{"formula": "intermetallic Lu5Rh3", "sg": "P63/mcm, No. 193", "case": "neutral vacancy on the Lu sublattice (V_{Lu}) (8-fold site), supercell of 32 atoms", "xc": "r²SCAN+SOC", "DOS within ~0.4 eV of EF [states/eV per atom]": 0.585}
{"formula": "TaRuB (tantalum ruthenium boride)", "sg": "Pmma, No. 51", "case": "neutral vacancy on the Ta sublattice (V_{Ta}) (11-fold site), supercell of 36 atoms", "xc": "r2SCAN meta-GGA", "DOS within ~0.4 eV of EF [states/eV per atom]": 0.324}
{"formula": "antiperovskite InCo3N", "xc": "r2SCAN meta-GGA", "DOS within ~0.4 eV of EF [states/eV per atom]": 0.425, "near-EF spin polarization [%]": -54.83, "largest on-site spin moment [μ_B]": 1.120}
{"formula": "Pt3In8Ga", "sg": "Pm-3m", "xc": "DFT-LDA", "DOS within ~0.4 eV of EF [states/eV per atom]": 0.345}
{"formula": "Mn4GeS8", "sg": "F-43m, No. 216", "xc": "HSE06 hybrid DFT", "DOS within ~0.4 eV of EF [states/eV per atom]": 0.348, "near-EF spin polarization [%]": 89.56, "largest on-site spin moment [μ_B]": 4.042}
{"formula": "intermetallic TiCu6Al6", "sg": "C2/m, No. 12", "case": "neutral C interstitial defect (C_{i}), supercell of 26 atoms", "xc": "SOGGA11", "DOS within ~0.4 eV of EF [states/eV per atom]": 0.318}
{"formula": "Hf6PtSn", "sg": "Pm-3", "case": "Au substituting for Pt, 1 in 4", "xc": "HSE06 hybrid DFT", "DOS within ~0.4 eV of EF [states/eV per atom]": 0.634}
{"formula": "BaMnRhP2 (barium manganese rhodium phosphide)", "sg": "F222, No. 22", "xc": "r2SCAN meta-GGA", "DOS within ~0.4 eV of EF [states/eV per atom]": 0.530}
{"formula": "CuMn5S8 (copper manganese sulfide)", "sg": "I-4m2, No. 119", "case": "Al on the Mn site (Al_{Mn}) (4-fold site), substitution level 1/10", "xc": "HSE06 hybrid DFT", "DOS within ~0.4 eV of EF [states/eV per atom]": 0.300, "near-EF spin polarization [%]": 97.87, "total spin moment per cell [μ_B]": 26, "largest on-site spin moment [μ_B]": 4.028}
{"formula": "Zr4InN3 (zirconium indium nitride)", "sg": "P63/mmc, No. 194", "case": "neutral native In interstitial (In_{i}), supercell of 48 atoms", "xc": "DFT (PBEsol)", "DOS within ~0.4 eV of EF [states/eV per atom]": 0.325}
{"formula": "intermetallic MgCu8In3", "sg": "P3m1, No. 156", "case": "Si on the In site (Si_{In}) (next to 12 Cu, 3 In and 1 Mg), substitution level 1/9", "xc": "HSE06 hybrid DFT", "DOS within ~0.4 eV of EF [states/eV per atom]": 0.177}
{"formula": "intermetallic MnGa6", "sg": "Cmcm, No. 63", "case": "Li on the Ga site (Li_{Ga}) (site 2 of 3), substitution level 1/24", "xc": "r2SCAN meta-GGA", "remark": "doubtful", "DOS within ~0.4 eV of EF [states/eV per atom]": 0.350, "near-EF spin polarization [%]": 0.79, "total spin moment per cell [μ_B]": 0.416, "largest on-site spin moment [μ_B]": 3.066}
{"formula": "Sn3Ge2Se10", "sg": "P-3m1, No. 164", "case": "neutral vacancy on the Se sublattice (V_{Se}) (site 1 of 5), supercell of 45 atoms", "xc": "r²SCAN+rVV10", "remark": "doubtful: it relaxed to a cell whose proportions differ from the given one's by over 8%", "DOS within ~0.4 eV of EF [states/eV per atom]": 0.199}
{"formula": "Mo3Al8", "sg": "C2/m", "case": "Au substituting for Mo (11-fold site), 1 in 9", "xc": "r²SCAN+SOC", "DOS within ~0.4 eV of EF [states/eV per atom]": 0.251}
{"formula": "intermetallic PdNiAuIn", "sg": "Pmmm, No. 47", "case": "neutral Ni-on-In antisite (Ni_{In}), supercell of 32 atoms", "xc": "DFT (PBEsol)", "DOS within ~0.4 eV of EF [states/eV per atom]": 0.719, "near-EF spin polarization [%]": -15.28, "total spin moment per cell [μ_B]": 1.284, "largest on-site spin moment [μ_B]": 0.666}
{"formula": "intermetallic MoPt6Ni5", "sg": "Cmmm, No. 65", "case": "neutral Pt-on-Ni antisite (Pt_{Ni}) (site 3 of 3), supercell of 36 atoms", "xc": "r²SCAN+rVV10", "DOS within ~0.4 eV of EF [states/eV per atom]": 0.925, "near-EF spin polarization [%]": -40.30, "total spin moment per cell [μ_B]": 12.04, "largest on-site spin moment [μ_B]": 0.880}
{"formula": "Ga2Al3N4P", "sg": "R3m", "xc": "optB88-vdW", "DOS within ~0.4 eV of EF [states/eV per atom]": 0.073}
{"formula": "Al8C3N4", "sg": "R-3m", "case": "Cl substituting for C (4-fold site), 1 in 12", "xc": "DFT (PBEsol)", "DOS within ~0.4 eV of EF [states/eV per atom]": 0.101}
{"formula": "intermetallic La2ZnGa3Al4", "sg": "P-4m2, No. 115", "case": "Sn on the Ga site (Sn_{Ga}) (5-fold site), substitution level 1/12", "xc": "HSE06 hybrid DFT", "DOS within ~0.4 eV of EF [states/eV per atom]": 0.346}
{"formula": "D019 Ti3Sn", "sg": "P63/mmc, No. 194", "case": "Bi on the Sn site (Bi_{Sn}), substitution level 1/6", "xc": "r²SCAN+SOC", "DOS within ~0.4 eV of EF [states/eV per atom]": 1.138}
{"formula": "hexagonal TaSi2", "xc": "TPSS", "DOS within ~0.4 eV of EF [states/eV per atom]": 0.294}
{"formula": "VSnS4 (vanadium tin sulfide)", "sg": "C2/m, No. 12", "xc": "HSE06+D3(BJ)", "DOS within ~0.4 eV of EF [states/eV per atom]": 0.109, "near-EF spin polarization [%]": 63.36}
{"formula": "intermetallic Ti2RuAl3", "sg": "P63/mmc, No. 194", "xc": "vdW-DF3-opt2", "DOS within ~0.4 eV of EF [states/eV per atom]": 0.939}
{"formula": "V6AuSi (vanadium gold silicide)", "sg": "Pm-3, No. 200", "case": "neutral Si-on-Au antisite (Si_{Au}), supercell of 32 atoms", "xc": "r2SCAN meta-GGA", "DOS within ~0.4 eV of EF [states/eV per atom]": 1.063, "near-EF spin polarization [%]": -0.08, "total spin moment per cell [μ_B]": 8.169, "largest on-site spin moment [μ_B]": 0.417}